DFT results

polar orthorhombic (Pca21) ZrO2 with Sc on 12.5% of the cation sites and Ta on 12.5% of the cation sites (all stresses relaxed to zero, one SQS model Zr24Sc4Ta4O64, homogeneous (not domain-wall) switching with polar and spacer layers swapped) was studied in r2SCAN+rVV10 (remark: not checked against measurements; another path to the same state is lower), where its ferroelectric switching barrier equals 79.3 meV per formula unit.